When monoclinic Pt2 Sn3 Sr2 (C2/m, No. 12) is calculated with r2SCAN, the minimum platinum–tin bond distance d_min is 2.72 angstrom and the minimum strontium–platinum bond distance d_min is 3.22 angstrom.